Computed values

A C atom (in CH5OSi; bonded to 3 H and Si) of the adsorbed product of the step O-SiHMe(OEt)* + H2O → O-SiHMe(OH)* + EtOH (earlier: SiHMe(OEt)2 binds at O-H and loses OEt as EtOH) on amorphous SiO2 with 4.1 OH groups/nm² (adsorbed at an areal density of 0.69/nm²) was studied in HSE06 ΔSCF on r²SCAN+rVV10 geometries (remark: its lab check passed, but had no case like this; one small patch, and a learned potential made the glass; the surface is metastable, as it has a lower form; the product may have lower forms), where its C 1s BE (vs. E_vac of the adsorbate-free surface, one-point calibration to experiment) equals 290.16 eV.